Calculated properties

HSE06 gives Ag_Si in 3C-carborundum (3C polytype, charge -2, spin 1/2, about C3v symmetry, nucleus: Si with 4 C at 1.82 to 1.90 Å, 4.97 Å from the atom with the most spin, mean of 3 alike) (remark: the isotropic part lacks core polarization) an isotropic ²⁹Si hyperfine coupling a of -3.53 MHz and an axial ²⁹Si hyperfine coupling b (A∥ = a + 2b) of -0.82 MHz.